At the LAK on r2SCAN geometries level, an O atom (bonded to 1 In, 1 Ga and 2 Zn; 3.92 Å from the defect) at an O vacancy with one H 4.3 Å away (charge +1; as H on metal; the missing O was bonded to 3 Ga and 1 Zn; the metals nearest to the vacant site are Ga at 2.1 Å, Zn at 2.2 Å, Ga at 2.4 Å, Ga at 2.5 Å and Ga at 3.1 Å) in a-InGaZnO₄ (low density, 5.53 g/cc) (remark: such values missed their lab check; a learned potential made the glass; the structure isn't a minimum in HSE06) shows a quadrupole coupling C_Q of ¹⁷O of -1.82 MHz. At the r2SCAN level, an O atom (bonded to 2 In and 1 Ga at 1.84 to 2.13 Å) (the higher in coupling of 2 such) in amorphous In-Ga-O with In:Ga = 1:2 (quenched sample no. 8, free of defects) (remark: such values missed their lab check; a learned potential made the glass) shows a quadrupole coupling C_Q of ¹⁷O of 6.09 MHz and a field-gradient asymmetry η of 0.38. According to HSE06 on r2SCAN geometries, an O atom (bonded to 1 In and 2 Ga; 2.91 Å from the defect) at an O vacancy (charge +2; the missing O was bonded to 1 In and 2 Ga; nearest metals Ga at 1.9 Å, Ga at 2.3 Å, In at 2.5 Å, In at 3.0 Å and Ga at 3.2 Å) in amorphous In-Ga-Zn-O (In:Ga:Zn = 2:3:1) (remark: such values missed their lab check; a learned potential made the glass) has a quadrupole coupling C_Q of ¹⁷O of 5.25 MHz. At the HSE06 on r2SCAN geometries level, an O atom (bonded to 4 In at 2.06 to 2.20 Å) in amorphous In-Ga-Zn-O (In:Ga:Zn = 3:2:1) (quenched sample no. 6, free of defects) (remark: such values missed their lab check; a learned potential made the glass) shows a quadrupole coupling C_Q of ¹⁷O of -1.13 MHz. According to HSE06 on r2SCAN geometries, an O atom (bonded to 3 In and 1 Zn; to 2 In and 2 Zn without the defect; 1.91 Å from the defect) at an O vacancy holding two H (charge +2; as one H on metal and a hydroxyl; the missing O was bonded to 1 In and 3 Zn; nearest metals Zn at 1.7 Å, In at 1.9 Å, Zn at 2.2 Å, Zn at 2.7 Å and In at 3.3 Å) in amorphous In-Zn-O with In:Zn = 1:2 (remark: such values missed their lab check; a learned potential made the glass) has a quadrupole coupling C_Q of ¹⁷O of 2.90 MHz. According to HSE06 on r2SCAN geometries, an O atom (bonded to 1 In and 3 Zn; 2.82 Å from the defect) at an O vacancy holding two H (charge 0; as two H on metals; the missing O was bonded to 4 Zn; nearest metals Zn at 1.8 Å, Zn at 2.1 Å, Zn at 2.4 Å, Zn at 2.8 Å and Ga at 3.4 Å) in amorphous In-Ga-Zn oxide (In:Ga:Zn = 1:3:6) (remark: such values missed their lab check; a learned potential made the glass; the sign means little, as η is near 1) has a quadrupole coupling C_Q of ¹⁷O of -1.39 MHz. According to r2SCAN, an O atom (bonded to 2 Ga and 1 Zn; 3.42 Å from the defect) at an O vacancy with one H 2.2 Å away (charge -1; as H on metal; the missing O was bonded to 2 Ga and 1 Zn; the metals nearest to the vacant site are Ga at 1.2 Å, Zn at 1.9 Å, Ga at 2.4 Å, Ga at 2.7 Å and Zn at 3.1 Å) in amorphous Ga-Zn-O with Ga:Zn = 2:1 (remark: such values missed their lab check; a learned potential made the glass; metals trap two of the electrons) has a quadrupole coupling C_Q of ¹⁷O of 6.29 MHz and a field-gradient asymmetry η of 0.55. At the HSE06 on r2SCAN geometries level, an O atom (bonded to 2 In and 2 Zn at 2.03 to 2.17 Å) in amorphous In-Zn-O with In:Zn = 1:5 (quenched sample no. 4, free of defects) (remark: such values missed their lab check; a learned potential made the glass) shows a quadrupole coupling C_Q of ¹⁷O of 2.76 MHz. At the LAK on r2SCAN geometries level, an O atom (bonded to 2 In and 1 Ga; 3.18 Å from the defect) at an O vacancy holding one H (charge -1; as H on metal; the missing O was bonded to 2 In and 2 Zn; nearest metals Zn at 1.8 Å, Zn at 1.9 Å, In at 2.1 Å, In at 2.6 Å and Zn at 3.7 Å) in amorphous In-Ga-Zn oxide (In:Ga:Zn = 3:1:1) (remark: such values missed their lab check; a learned potential made the glass; it may ionize in a larger cell; metals trap two of the electrons, and in HSE06 such forms are almost never as stable as charge +1) shows a quadrupole coupling C_Q of ¹⁷O of 4.41 MHz. According to HSE06 on r2SCAN geometries, an O atom (neighbours Ga at 1.80 Å (which has 4 O), In at 2.05 Å (5 O), Zn at 2.08 Å (5 O); 2.51 Å from the defect) at an O vacancy holding two H (charge 0; as two H on metals; the missing O was bonded to 1 Ga and 3 Zn; nearest metals Zn at 1.9 Å, Zn at 2.0 Å, Zn at 2.5 Å, Ga at 3.2 Å and Zn at 3.3 Å) in amorphous In-Ga-Zn-O (In:Ga:Zn = 2:1:3) (remark: such values missed their lab check; a learned potential made the glass) has a quadrupole coupling C_Q of ¹⁷O of 4.49 MHz and a field-gradient asymmetry η of 0.65. According to LAK on r2SCAN geometries, an O atom (bonded to 1 In and 2 Ga; 3.93 Å from the defect) at an O vacancy (charge 0; the missing O was bonded to 1 In and 2 Ga; nearest metals Ga at 1.8 Å, In at 1.8 Å, Ga at 2.6 Å, Ga at 3.3 Å and Ga at 3.3 Å) in amorphous In-Ga-Zn-O (In:Ga:Zn = 1:4:1) (remark: such values missed their lab check; a learned potential made the glass) has a quadrupole coupling C_Q of ¹⁷O of 5.86 MHz. At the LAK on r2SCAN geometries level, an O atom (bonded to 4 In; 3.41 Å from the defect) at an O vacancy with one H 2.6 Å away (charge -1; as H on metal; the missing O was bonded to 3 In; the metals nearest to the vacant site are In at 1.6 Å, In at 2.2 Å, In at 2.5 Å, In at 2.8 Å and Ga at 3.0 Å) in amorphous In-Ga oxide (In:Ga = 3:1) (remark: such values missed their lab check; a learned potential made the glass; it may ionize in a larger cell; metals trap two of the electrons, and in HSE06 such forms are almost never as stable as charge +1) shows a quadrupole coupling C_Q of ¹⁷O of -1.33 MHz. According to r2SCAN, an O atom (bonded to 1 Ga and 2 Zn; 3.16 Å from the defect) at interstitial H (charge +1; as a hydroxyl; nearest metals Zn at 2.2 Å, Ga at 2.5 Å, Zn at 2.5 Å, Zn at 2.9 Å and Ga at 3.0 Å) in amorphous Ga-Zn-O with Ga:Zn = 1:2 (remark: such values missed their lab check; a learned potential made the glass) has a quadrupole coupling C_Q of ¹⁷O of 4.31 MHz and a field-gradient asymmetry η of 0.67. At the HSE06 on r2SCAN geometries level, an O atom (bonded to 3 In and 1 Zn at 2.02 to 2.28 Å) in amorphous In-Ga-Zn oxide (In:Ga:Zn = 4:1:1) (defect-free, quenched sample 6) (remark: such values missed their lab check; a learned potential made the glass) shows a quadrupole coupling C_Q of ¹⁷O of 2.95 MHz. According to HSE06 on r2SCAN geometries, an O atom (bonded to 1 In, 1 Ga and 1 Zn; 3.61 Å from the defect) at interstitial H (charge +1; as a hydroxyl; nearest metals In at 2.5 Å, In at 2.6 Å, Zn at 2.6 Å, In at 2.7 Å and Zn at 2.7 Å) in amorphous In-Ga-Zn-O (In:Ga:Zn = 5:1:3) (remark: such values missed their lab check; a learned potential made the glass) has a quadrupole coupling C_Q of ¹⁷O of 5.58 MHz. At the r2SCAN level, an O atom (bonded to 3 Ga; 1.93 Å from the defect) at an O vacancy (charge +2; the missing O was bonded to 3 Ga; nearest metals Ga at 2.2 Å, Ga at 2.6 Å, Ga at 2.9 Å, Ga at 3.1 Å and Ga at 3.1 Å) in amorphous In-Ga-O with In:Ga = 1:5 (remark: such values missed their lab check; a learned potential made the glass) shows a quadrupole coupling C_Q of ¹⁷O of 5.40 MHz and a field-gradient asymmetry η of 0.23.